First-principles data

According to r²SCAN+rVV10, Rb4CdBr6 [R-3c] has a vibrational Helmholtz free energy at 50 K of 13 meV/atom, a vibrational Helmholtz free energy at 100 K of 4 meV/atom, a vibrational Helmholtz free energy at 200 K of -31 meV/atom, a vibrational Helmholtz free energy at 298 K of -78 meV/atom, a vibrational Helmholtz free energy at 600 K of -266 meV/atom and a vibrational Helmholtz free energy at 1000 K of -575 meV/atom.
At the r2SCAN level, clinopyroxene MgGeO3 shows a vibrational Helmholtz free energy at 50 K of 78 meV/atom, a vibrational Helmholtz free energy at 100 K of 77 meV/atom, a vibrational Helmholtz free energy at 200 K of 71 meV/atom, a vibrational Helmholtz free energy at 298 K of 58 meV/atom, a vibrational Helmholtz free energy at 600 K of -15 meV/atom and a vibrational Helmholtz free energy at 1000 K of -165 meV/atom.
According to r²SCAN+U, trirutile-type NiSb2O6 has a vibrational Helmholtz free energy at 50 K of 75 meV/atom, a vibrational Helmholtz free energy at 100 K of 74 meV/atom, a vibrational Helmholtz free energy at 200 K of 67 meV/atom, a vibrational Helmholtz free energy at 298 K of 54 meV/atom, a vibrational Helmholtz free energy at 600 K of -22 meV/atom and a vibrational Helmholtz free energy at 1000 K of -177 meV/atom.
At the r²SCAN+U level, rhombohedral NiMgLa2O6 [No. 148] shows a vibrational Helmholtz free energy at 50 K of 64 meV/atom, a vibrational Helmholtz free energy at 100 K of 63 meV/atom, a vibrational Helmholtz free energy at 200 K of 53 meV/atom, a vibrational Helmholtz free energy at 298 K of 37 meV/atom, a vibrational Helmholtz free energy at 600 K of -51 meV/atom and a vibrational Helmholtz free energy at 1000 K of -223 meV/atom.